Computed values

compound	system	theory	remark	transition level above valence band of 4H-SiC (+1/0) [eV]	transition level above valence band of 4H-SiC (0/-1) [eV]
silicon dangling bond back-bonded to three carbon atoms near the interface of SiO$_2$ with the (11-20) face of 4H-SiC	0.8 Å into the 4H-SiC from interface 2	TASK	one site in one model; the same calculation in HSE06 failed its lab check	1.42	2.84